We ran RPBE on Sb substituting for Si at the coincidence interface of C54 TiSi2(001) with bcc Ta(110) (solute areal density 1/(1.18 nm²), lattice-matched with 6:15 surface cells at a relative rotation of 10.7°, Ta lattice strained 1.6% and 0.2%, lattice parameters ordered a < b < c) (remark: the same calculation in r2SCAN missed its lab check; an idealized interface, with no sites tried inside the Ta; the conductor would break within itself first) and found that its Rice-Wang change in the work of separation per solute atom (negative if embrittling) (solute on the Ta fracture surface) is -1.25 eV.